Ti2WRe5 in R-3m, no. 166, (01-15)-oriented surface by r²SCAN => surface energy 3.43 J/m2
Cs2CdGeSe4 in Pca21, no. 29, (201)-oriented surface by r2SCAN+rVV10 (remark: perhaps lowered by a distortion) => surface energy 0.39 J/m2
HgGaAlSiAs4 in P222, (011) surface by r²SCAN => surface energy 0.62 J/m2
LaSiN2H in Pca21, no. 29, (001)-oriented surface by GGA-PBEsol (remark: may be polar) => surface energy 1.48 J/m2
BiIrSe in P213, no. 198, (110)-oriented surface by r²SCAN => surface energy 1.16 J/m2
MnNi2Pt in P4/mmm, no. 123, (221)-oriented surface by r²SCAN => surface energy 2.17 J/m2
RbBiSb in C2/m, (001) surface by r²SCAN => surface energy 0.16 J/m2
Zn2In in P63/mmc, no. 194, (0001)-oriented surface by r²SCAN => surface energy 0.36 J/m2
Ta4Ga2C in Fd-3m, no. 227, (111)-oriented surface by r²SCAN => surface energy 2.25 J/m2
ScGa7P8 in F-43m, no. 216, (311)-oriented surface by r²SCAN (remark: may be polar) => surface energy 1.05 J/m2
Ga2Al5P5S3 in Pmc21, (100) surface by r²SCAN => surface energy 0.58 J/m2
ordered Hf0.2Ti0.8N in I4/m, no. 87, (310)-oriented surface by r²SCAN => surface energy 1.51 J/m2
Zr2Al5Si in P21/m, no. 11, (010)-oriented surface by r²SCAN => surface energy 1.63 J/m2
CaPo in P63/mmc, (10-10) surface by r²SCAN => surface energy 0.49 J/m2
MoSeS in P-3m1, no. 164, (0001)-oriented surface by r2SCAN+rVV10 => surface energy 0.19 J/m2
NaLi3Ag2Sb2 in P-4m2, no. 115, (101)-oriented surface by r2SCAN+rVV10 (remark: may be polar) => surface energy 0.64 J/m2
NaZnMoO4(OH) in Pnma, (100) surface by r2SCAN+rVV10 => surface energy 0.62 J/m2
Y2HfN3 in C2/m, no. 12, (131)-oriented surface by r²SCAN => surface energy 1.31 J/m2
SF4 in Fdd2, no. 43, (110)-oriented surface by r2SCAN+rVV10 => surface energy 0.09 J/m2
Ba2CdTaO6 in Fm-3m, no. 225, (331)-oriented surface by r2SCAN+rVV10 => surface energy 1.13 J/m2
CoNiBe2 in Fm-3m, no. 225, (210)-oriented surface, spin-restricted by r²SCAN => surface energy 3.20 J/m2
SrPbHg6Ti8O24 in R-3, (11-20) surface by r²SCAN => surface energy 1.03 J/m2
Sr2CaSbO6 in P21/c, no. 14, (111)-oriented surface by r²SCAN => surface energy 0.84 J/m2
Be2Mn2Al3Rh5Se16 in P2/m, no. 10, (001)-oriented surface by r²SCAN => surface energy 0.64 J/m2
Ag3Au3In in Imm2, (017) surface by r²SCAN => surface energy 0.80 J/m2
Ca2ScTaO6 in P21/m, no. 11, (12-1)-oriented surface by r²SCAN => surface energy 1.35 J/m2
GeMoN2S in P3m1, (0001) surface by r²SCAN => surface energy 0.04 J/m2
Bi6IrO12 in R-3, (11-20) surface by r²SCAN => surface energy 0.30 J/m2
K5CuO2(O2) in Cc, no. 9, (311)-oriented surface by r2SCAN+U (remark: may be polar) => surface energy 0.37 J/m2
CsKSb in R-3m, no. 166, (10-11)-oriented surface by r²SCAN => surface energy 0.19 J/m2
ZrTi2 in P6/mmm, no. 191, (11-21)-oriented surface by r²SCAN => surface energy 1.99 J/m2
Sc2TaB6 in P6/mmm, no. 191, (10-12)-oriented surface by r²SCAN => surface energy 3.15 J/m2